DFT results

Crystal	Case	Functional	Remark	Energy of molecular adsorption, with negative values meaning bound [eV]
clean Ru(0001)	(2,4-dimethylpentadienyl)(ethylcyclopentadienyl)ruthenium adsorbed, 1.01 nm² periodic slab model	rev-vdW-DF2//r²SCAN+rVV10	this method missed its lab check on desorption; crowded by its periodic images; the adsorbed molecule has a nearly broken bond	-2.71
clean W(110)	MoCl5 adsorbed on a full inhibitor layer of 1,3-diisopropylimidazol-2-ylidene (bound by IiPr → C9H15N2* + ½ H2; 1.3 per nm²), 1.48 nm² periodic slab model	rev-vdW-DF2//r²SCAN+rVV10	not checked against measurements; the inhibitors move aside, over an unknown barrier	-5.68
SiO2 (amorphous, dried, strained exposed Si, 1.4 free OH/nm²)	(dimethylamino)trimethylsilane adsorbed, 1.45 nm² periodic slab model	rev-vdW-DF2//r²SCAN+rVV10	not checked against measurements; one patch of a glass that a learned potential made; the slab has a lower form	-1.71
amorphous Al2O3 surface bearing 7.2 OH groups per nm²	MoO2Cl2 adsorbed on a full inhibitor layer of CF3COOH (bound by CF3COOH + OH* → C2O2F3* + H2O; 3.6 per nm²), less one molecule per cell,, 1.11 nm² periodic slab model	r²SCAN+rVV10	not checked against measurements; one patch of a glass that a learned potential made; the slab has a lower form	-1.20
a-Si3N4 surface bearing 4.3 NH2 groups and 4.3 NH groups per nm²	bis(ethylcyclopentadienyl)ruthenium adsorbed on a full inhibitor layer of CF3COOH (bound by CF3COOH + NH2* → C2O2F3* + NH3; 3.4 per nm²), 1.16 nm² periodic slab model	optB88-vdW//r²SCAN+rVV10	not checked against measurements; one patch of a glass that a learned potential made; the slab has a lower form	-0.96
clean Cu(100)	MoOCl4 adsorbed, 1.01 nm² periodic slab model	optB88-vdW//r²SCAN+rVV10	not checked against measurements; a structure isn't fully relaxed	-2.90